Calculated properties

According to r2SCAN+rVV10, the reaction Si-CH3 + H2O → Si-OH + CH4 of one molecule with one Si-CH3 bond in organosilica glass (SiCOH) with Si:CH3 = 3:2 (model composition Si27C18O45H54) (single typical site prior to adsorption: bond length 1.83 Å, Si to be attacked with 3 O and 1 C neighbors, departing C with 3 H and 1 Si neighbors at 108°, 111° and 113° to the bond) (remark: the glass is a bond-switching model) has a Bader charge of the attacked Si of 3.15 e and a Bader charge of the leaving C of -0.78 e.
At the r2SCAN+rVV10 level, the reaction Si-H + H2S → Si-SH + H2 of one molecule with one Si-H bond in hydrogenated amorphous silicon carbonitride (SiCN:H) with 39% H (modelled as Si36N22C28H54) (at one 1.5 Å bond picked for a low transition state, with the attacked Si bonded to 2 H, 1 N and 1 C, and the leaving H to 1 Si, at the transition state) (remark: the glass is a bond-switching model) shows a Bader charge of the attacked Si of 2.76 e, a Bader charge of the leaving H of -0.38 e, a Bader charge of the molecule's S of -0.44 e and a Bader charge of the transferred H of 0.16 e.